Simulation summary

Formula & Symmetry & Case & Theory & Result \\
\hline
rhombohedral Y2Fe17N3 & R-3m & neutral Fe vacancy (site 2 of 4), 44-atom cell & r²SCAN & density of states within about 0.4 eV of the Fermi energy 0.514 states/eV per atom; spin polarization near E_F -26.00 %; net spin magnetization integrated over the cell 85.97 μ_B; largest single-site spin moment (m_max) 3.000 μ_B \\
Mo₅V₃ & P4/mmm, #123 & W_V defect (site 1 of 2), 1/12 substitution & r²SCAN-L & density of states within about 0.4 eV of the Fermi energy 0.607 states/eV per atom \\
AlCu₃S₄ & I4̄2m, #121 & V_Cu× defect (site 2 of 2), 40-site supercell & r²SCAN & density of states within about 0.4 eV of the Fermi energy 0.649 states/eV per atom \\
La2Ir2Ni & C2/m & Co substituting for Ir, 1 in 12 & PBEsol & density of states within about 0.4 eV of the Fermi energy 0.709 states/eV per atom \\